Calculated properties

amorphous phase of InGaZnO<sub>4</sub> (3 K/ps quench), O vacancy holding one H (charge 0; as H on metal; the missing O was bonded to 1 In, 1 Ga and 2 Zn; nearest metals Ga at 1.8 Å, Zn at 2.1 Å, In at 2.4 Å, Zn at 2.5 Å and Ga at 3.5 Å) by HSE06 on r²SCAN geometries (remark: not checked against measurements; a learned potential made the glass; it may ionize in a larger cell; this form is never the stable one in HSE06) -> standard deviation of the whole ESR pattern from In, Ga and H hyperfine splittings 68.1 mT, standard deviation of the whole ESR pattern from In, Ga and H hyperfine splittings (without the nucleus that adds most) 22.0 mT, participation ratio of the spin (as a share of a cell of about 170 atoms) 0.038